Calculated properties

crystal, space group, system, functional, work function [eV]
Ti2W3, R-3m, "(0001) surface, 13.7 Å film", GGA-PBEsol, 3.5